DFT-HSE06 predicts that CuIO₆Sr in P312 (+1.5% uniaxial strain parallel to [11̄00]) (remark: doubtful: two programs disagree under PBEsol) has a theoretical band gap of 2.7 eV.